HSE06 gives interstitial cobalt (Co_i) in Al7BN8 (space group Cm) (an ordered alloy) a d_min(Co–N), q = +3 of 1.97 Å, a d_min(Co–N), q = +2 of 1.92 Å, a d_min(Co–B), q = +1 of 1.86 Å, a d_min(Co–B), q = 0 of 1.77 Å and a d_min(Co–B), q = -1 of 1.77 Å.